At the DFT-r2SCAN level, an N vacancy with 2 F atoms added near the interface between Si$_{3}$N$_{4}$ and the polar faces of GaN (1.4 Å into the GaN from interface 1, the Ga face, (0001), of GaN against Si3N4) (remark: one site in one model; the defect moves or rebonds away from this site; not checked against measurements) shows a binding energy (positive if bound) relative to 2 separate atoms of interstitial F 4.9 Å into the GaN (Fermi level at the VBM of GaN) of 8.22 eV, a binding energy (positive if bound) relative to 2 separate atoms of interstitial F 4.9 Å into the GaN (Fermi level at mid-gap of GaN) of 7.68 eV and a binding energy (positive if bound) relative to 2 separate atoms of interstitial F 4.9 Å into the GaN (Fermi level at the CBM of GaN) of 5.32 eV.